DFT results

Task: estimate the r²SCAN+rVV10 result for one Cl2 molecule in low-density non-crystalline SiO<sub>2</sub> (energetically preferred site in one glass model, centered 3.13 Å from the nearest atom of the unperturbed network, closest approach Cl–O at 3.14 Å, guest at rest) (remark: the glass is a bond-switching model).
Answer: highest harmonic frequency from the guest-only partial Hessian 540 cm⁻¹, rigid-host harmonic frequency ω of guest mode 2 (in descending order of frequency) 100 cm⁻¹, 3rd highest guest harmonic frequency in the frozen-host approximation 70 cm⁻¹, harmonic vibrational frequency of the guest's 4th highest mode with the glass atoms frozen 60 cm⁻¹, harmonic vibrational frequency of the guest's 5th highest mode with the glass atoms frozen 50 cm⁻¹ and harmonic vibrational frequency of the guest's 6th highest mode with the glass atoms frozen 30 cm⁻¹

Task: estimate the rev-vdW-DF2 result for CHCHCCHCHC* + O* -> CCHCHCCHC* + OH* on Ru (10-11) (remark: not checked against measurements).
Answer: energy of reaction with all species adsorbed separately 0.07 eV

Task: estimate the r²SCAN+rVV10 result for the reaction B-O + HCl → B-Cl + H-O of one molecule with one B-O bond in borophosphosilicate glass with a 3:2:14 molar ratio of boron to phosphorus to silicon (model composition Si<sub>28</sub>B<sub>6</sub>P<sub>4</sub>O<sub>75</sub>) (for one 1.38 Å bond taken as typical, with O (linking 1 B and 1 P at 142°) displaced from the attacked B (3-fold coordinated by O)) (remark: not checked against measurements; the glass is a bond-switching model).
Answer: pre-reactive complex energy relative to the separated reactants (free molecule and empty glass) -0.20 eV

Q: What does optB88-vdW//r²SCAN+rVV10 give for the reaction Hf(MeCp)2Me(OMe) → Hf(MeCp)2(OMe)* + Me* (Hf(MeCp)2Me(OMe) = methoxo(methyl)bis(methylcyclopentadienyl)hafnium) at a full inhibitor layer of trimethoxy(propyl)silane (bound by Si(nPr)(OMe)3 → SiC5H13O2* + CH2O* + ½ H2; 2.0 per nm²), less one molecule per cell, on clean W(110) surface (A = 1.48 nm² per cell) (remark: not checked against measurements; other bonds change too; the reference layer relaxed to a lower form)?
A: The reaction energy to the adsorbed products, relative to the separated reactants is -1.27 eV.

Task: estimate the r²SCAN+rVV10 result for antipolar o-ZrO<sub>2</sub> (Pbca) doped with 3.12 cat.% Sc and with F on 1.56% of the anion sites (0 GPa, Zr<sub>31</sub>ScO<sub>63</sub>F quasirandom supercell, single configuration).
Answer: ECN(Sc) 7.0, d<sub>mean</sub>(Sc), bond length 2.153 Å, ECN(Zr) 6.8, d<sub>mean</sub>(Zr), bond length 2.149 Å, ECN(O) 3.5 and d<sub>mean</sub>(O), bond length 2.146 Å

Task: estimate the PBEsol + Landauer transport result for the asymmetric 33.6° grain boundary (-2 -13 5)/(-3 -3 2) (Σ33) in bcc Mo (remark: the same calculation in r2SCAN missed its lab check).
Answer: resistance–area product (RA) 0.813 fΩ m², mean probability of electron backscattering into the (-2 -13 5) grain for incidence from that grain 50.9 %, mean probability of electron backscattering into the (-3 -3 2) grain for incidence from that grain 50.1 % and Landauer conductance per unit area 0.6213 ×10¹⁵ S/m²

Q: What does r²SCAN on r²SCAN+rVV10 geometries give for a surface O atom (bonded to 2 Al, and to Hf of the adsorbate; accepting an H bond from O; level with the adsorbate-free surface's top heavy atom) beside the adsorbed product of the step O-H* + Hf(NEt2)4 → O-Hf(NEt2)3* + HNEt2 on hydroxylated α-Al2O3(0001), with 15.3 bridging OH per nm² (coverage 0.73 per nm²) (remark: the product may have lower forms)?
A: The Bader atomic charge q(O) in the electronic ground state is -1.51 e and the Q<sub>Bader</sub> of O (final state, incl. core-hole charge) is -0.88 e.

Task: estimate the B2GP-PLYP-D3(BJ)//ωB97X-D3(BJ) result for the gas-phase dissociative electron attachment e⁻ + AlEtCl2 → AlCl2 + C2H5⁻ (remark: not checked against measurements).
Answer: thermochemical reaction threshold ΔE(0 K) 3.61 eV